Simulation summary

Within PBEsol, the neutral Cd vacancy (site 1 of 4) in Cd2HgS3 (P3m1) (36-atom cell) (remark: doubtful) is found to have a net spin magnetisation per cell of 0.445 μ_B and a largest on-site spin moment of 0.078 μ_B.
The neutral Ru vacancy in Ru2HgSi (P4/mmm) (32-atom cell, from the pure elements) was studied in PBEsol, where its defect formation enthalpy ΔHf equals 0.7 eV.
Within PBE, Sr4Fe2NiPtO12 (I4/mmm) is found to have a total magnetic moment per atom of 0.5 μB per atom.
Within PBEsol, SnGe (P-3m1) is found to have an average DOS within approximately ±0.4 eV of the Fermi level of 0.085 states/eV per atom.
Within HSE06, a Se-for-Br substitution in potassium tetrabromoplatinate(II) (P4/mmm) (under +2.4% of biaxial strain in the (001) plane (on the ordered crystal's own axes), 12.5% Se) is found to have a calculated energy of the lowest unoccupied state relative to the highest occupied state of 1.351 eV, a net spin magnetisation per cell of 1 μ_B and a largest on-site spin moment of 0.411 μ_B.
Within PBEsol, Co3NiGeSi3 (Pm) (remark: doubtful: the cell and its end members may not have kept one structure) is found to have an enthalpy of mixing ΔH_mix from the Pm end members Ni4GeSi3 and Co4GeSi3 of -11.46 meV atom⁻¹.
Within PBEsol, a film, in (110) orientation, of CoNiSi2 (about 9 Å thick ({110} on the underlying tetragonal axes), with Fe for the outermost Co) is found to have a calculated VBM–CBM gap of 0.0 eV.
Within PET-MAD-S 1.6+D3(BJ) (machine-learned potential), HfZrSe4(010) surface (P21/m) (5.9 Å film) is found to have a surface energy γ of 1.2 J/m^2.